formula; space group; system; functional; remark; result; measured
ordered Sn0.375Si0.625; P-43m, no. 215; -; PET-OMat-S (machine-learned potential); -; "longitudinal wave speed c_L in a polycrystal 5.277 km/s; S-wave velocity of the polycrystalline material 3.084 km/s; Θ_D (elastic) 344.7 K"; -
B3 aluminum arsenide; -; neutral Al vacancy, 32-atom supercell; LDA; doubtful: the moment doesn't fit the electron count, so bands are partly filled on this k-mesh; "calculated largest energy gap near the Fermi level 1.272 eV; calculated E_gap (HOMO-LUMO) 0.000 eV"; undoped AlAs (F-43m): band gap = 2.16 eV (approximate)
LiYAlSi2; Imm2; (100) surface, 8.1 Å film; PBE; -; "mean NN distance 2.607 angstrom; film thickness (nucleus to nucleus) 6.446 angstrom; shortest interatomic distance 2.337 angstrom"; -
Hf3ZrCN3; R3m; -; PBE; -; electronic density of states near the Fermi level (within about 0.4 eV) 0.281 states/eV per atom; -
SnSi2Ge3; Imm2, no. 44; (010)-oriented surface, H-passivated thin film, t = 18.2 Å; PBE0@PBE; -; ionization energy 4.78 eV; -
titanium monosilicide; Cmmm, no. 65; (100)-oriented surface, thickness t = 7.2 Å; r²SCAN; -; electronic density of states near the Fermi level (within about 0.2 eV) 0.611 states/eV per atom; -
In2CTe; R3m, no. 160; (11-20)-oriented surface, thickness t = 4.0 Å; PBE; -; calculated band-gap energy 1.05 eV; -
Si2CGe; Cm; (010) surface, 6.8 Å film; PBEsol+D3(BJ); -; electron affinity 4.69 eV; -
GaScO3; C2/m; -; HSE06; -; calculated band-gap energy 5.10 eV; -
sodium niobium oxide; R3c, no. 161; (11-20)-oriented surface, thickness t = 5.5 Å; PBE; doubtful: it includes the strain energy of another functional's geometry; E_surf 0.67 J/m2; -
beta-Si3N4; P63/m; C substituting for N (site 1 of 2), 1 in 24; PBE; -; "calculated largest energy gap near the Fermi level 2.681 eV; calculated E_gap (HOMO-LUMO) 0.891 eV"; undoped Si3N4 (amorphous): band gap = 5.0 eV (298 K)
YLaGeI2; R3m, no. 160; nanosheet, 1L nanosheet; LDA; doubtful: it includes the strain energy of another functional's geometry; heat of formation -1.44 eV per atom; -
ordered Cd0.8Zn0.2S; Cm, no. 8; -; PET-OMAD-S (machine-learned potential); -; heat of formation -0.66 eV per atom; -
ordered Ge0.5Si0.5O2; P-42_1m, no. 113; (100)-oriented surface, thickness t = 8.7 Å; HSE06@PBE; -; electron affinity 5.12 eV; -
CsCNS; Pnma, no. 62; (100)-oriented surface, thickness t = 8.2 Å; r²SCAN; -; ionization energy 5.68 eV; -
ordered Sn0.5Ge0.5Se2; C2/m, no. 12; -; HSEsol; doubtful: the step to a band edge, which was taken from another method's bands, may not hold here; calculated minimum direct energy gap 0.812 eV; -
Tl; P63/mmc; In substituting for Tl, 1 in 36; PBEsol; -; "lattice parameter a 3.479 angstrom; c-axis lattice parameter 5.470 angstrom; mean dopant-site bond length (CN = 12) 3.417 angstrom; volumetric strain based on volume per atom -0.219 %"; -
CuFe; P4/mmm, no. 123; -; PW91; doubtful: the cell and its end members may not have kept one structure; mixing energy relative to Fe and Cu in the Fm-3m structure 17.49 meV per atom; -
SnGeBi4Te8; P-1, no. 2; Br dopant on a Te site (site 2 of 4), 1 in every 16 substituted; r2SCAN+rVV10; -; energy of substitution -0.20 eV; -
NiCaPI; R3m, no. 160; nanosheet, 1L nanosheet; LDA; -; electronic density of states near the Fermi level (within about 0.2 eV) 0.784 states/eV per atom; -
HfTiO4; Pmc21; neutral Hf vacancy, 24-atom cell; PBEsol; -; net spin magnetisation per cell 2 μ_B; -
WVSi4; Cmmm, no. 65; (010)-oriented surface, thickness t = 15.6 Å; PBE; -; electronic density of states near the Fermi level (within about 0.2 eV) 0.529 states/eV per atom; -
ordered Mg0.5Hg0.5Te; R3m, no. 160; Na dopant on a Mg site, 1 in every 7 substituted; r²SCAN; -; "lattice parameter a 4.636 angstrom; c-axis lattice parameter 22.52 angstrom; mean dopant-site bond length (CN = 4) 2.967 angstrom; volumetric strain based on volume per atom 0.934 %"; -
chalcopyrite silver thiogallate; I-42d, no. 122; (110)-oriented surface, thickness t = 4.1 Å; HSE06@PBE; -; calculated band-gap energy 3.52 eV; bulk AgGaS2 (I-42d): band gap = 2.62 eV (298 K)
Ag10SbPS8; Cm, no. 8; -; SevenNet-0 (machine-learned potential); -; bulk modulus 20 GPa; -
Ti2C; Fd-3m; neutral C interstitial, 24-atom cell, C-rich; PET-OMAD-S (machine-learned potential); -; E_form -2.01 eV; -
PtSnS4; P2/m, no. 10; nanosheet, 1L nanosheet; SevenNet-0+D3(BJ) (machine-learned potential); -; cleavage energy E_cl 0.50 J/m2; -
TaNb3; Fm-3m; Zr substituting for Ta, 1 in 8; PET-MAD-S 1.6 (machine-learned potential); -; energy of substitution 0.19 eV; -
ordered Ta0.5Nb0.5N; P-6, no. 174; C dopant on a N site, with 5.56% carbon; PBEsol; -; "lattice parameter a 5.190 angstrom; c-axis lattice parameter 5.796 angstrom; mean dopant-site bond length (CN = 5) 2.135 angstrom; volumetric strain based on volume per atom 0.265 %"; -
InNi2ZrCd; Cmmm, no. 65; -; LDA; doubtful: it includes the strain energy of another functional's geometry; heat of formation -0.23 eV per atom; -
NbTaO5; Pm, no. 6; W dopant on a Nb site, 1 in every 4 substituted; PBE; -; "lattice parameter a 3.856 angstrom; b lattice parameter 3.878 angstrom; c-axis lattice parameter 6.847 angstrom; mean dopant-site bond length (CN = 6) 1.960 angstrom; volumetric strain based on volume per atom -0.472 %"; -
SrNiO2; Cmcm; (001) surface, 7.4 Å film; r²SCAN; -; electron affinity 2.59 eV; -